Task: estimate the DFT-r2SCAN result for trigonal HfSeS (#164).
Answer: heat of formation -1.67 eV per atom

Q: What does DFT-HSE06 give for cubic WFe2Be (#225)?
A: The computed energy gap is 0.00 eV.

Task: estimate the DFT-r2SCAN result for a (100)-oriented orthorhombic ZrPtGe surface (#62).
Answer: surface energy γ 2.13 J/m²

Q: What does DFT-r2SCAN give for AgCu6O8 (Pmn21)?
A: The heat of formation is -0.61 eV per atom.

Task: estimate the DFT-r2SCAN result for trigonal KCaAu2As2 (#164).
Answer: heat of formation -0.75 eV per atom

Q: What does TASK give for AlHfTaN4 (P21/c)?
A: The computed difference between the minimum direct gap and the fundamental gap with the TASK functional is 0.56 eV.

Q: What does DFT-r2SCAN give for c-Zr3N4 (#220)?
A: The compression modulus is 195 GPa.
Experiment gives it a bulk modulus of 219 GPa (cubic (c-Zr3N4)).

Task: estimate the G0W0 with spin-orbit coupling result for LiBe2AlTe4 (I-42m).
Answer: computed energy gap 3.21 eV

Q: What does DFT-r2SCAN give for SrSnTe2 (P4/mmm)?
A: The ρ is 5.44 g/cm3, the energy relative to competing phases is 30 meV atom⁻¹ and the cohesive energy (E_coh) is 3.52 eV per atom.

Q: What does DFT-r2SCAN give for tetragonal Li2U3V2O15 (#141)?
A: The ρ is 5.32 g/cm3, the energy relative to competing phases is -7 meV atom⁻¹ and the cohesive energy (E_coh) is 6.19 eV per atom.

Q: What does DFT-r2SCAN give for a (210)-oriented Heusler Co2MnSb surface?
A: The work function is 4.12 eV.

Q: What does DFT-r2SCAN give for Li4Ca4Si2S5 (P-3m1)?
A: The heat of formation is -1.66 eV per atom.

Q: What does r²SCAN+rVV10 give for a (001)-oriented orthorhombic MgNi4Th6N11 surface (#71) (remark: perhaps lowered by a distortion)?
A: The surface energy γ is 1.57 J/m².

Q: What does DFT-HSE06 give for orthorhombic Mg3Ga8Al2Sn3P16 (#31)?
A: The computed direct gap Eg^dir is 1.99 eV and the computed band-gap energy (incl. SOC) is 1.97 eV.

Q: What does DFT-r2SCAN give for a (001)-oriented monoclinic Zr23O4N28 surface (#12)?
A: The surface energy γ is 1.29 J/m².

Q: What does DFT-r2SCAN give for orthorhombic MoO3 (#43)?
A: The net magnetization is 0.00 μB/atom.